- W (space group Im-3m), solute Mo on the (110) surface, unreconstructed, with the step along [1-11], on the vicinal (5 4 -1) surface with terraces 11.6 Å wide, one Mo per 8.2 Å of step: DFT (PBEsol) (remark: the same calculation in r2SCAN+rVV10 missed its lab check) binding energy to the step (from its best terrace site to its best step site, positive if it gathers at steps) 0.15 eV, change in the step energy per length (on moving the Mo from the terrace to the step) -18 meV/Å, log10 of the ratio of its best step site's occupancy to its best terrace site's (dilute Boltzmann estimate at 25 °C) 2.5, log10 of the ratio of its best step site's occupancy to its best terrace site's (dilute Boltzmann estimate at 200 °C) 1.6, log10 of the ratio of its best step site's occupancy to its best terrace site's (dilute Boltzmann estimate at 400 °C) 1.1
- Cu (space group Fm-3m, No. 225), Pt impurity on the (111) surface, unreconstructed, with the B step (close-packed, with a triangular microfacet), on the vicinal (332) surface with terraces 11.7 Å wide, one Pt per 7.6 Å of step: r²SCAN+rVV10 on rescaled PBEsol geometries (remark: this method missed its lab check; the binding is too near zero to tell its sign) binding energy to the step (from its best terrace site to its best step site, positive if it gathers at steps) 0.03 eV, change in the step energy per length (on moving the Pt from the terrace to the step) -4 meV/Å, log10 of the ratio of its best step site's occupancy to its best terrace site's (dilute Boltzmann estimate at 25 °C) 0.6, log10 of the ratio of its best step site's occupancy to its best terrace site's (dilute Boltzmann estimate at 200 °C) 0.4, log10 of the ratio of its best step site's occupancy to its best terrace site's (dilute Boltzmann estimate at 400 °C) 0.2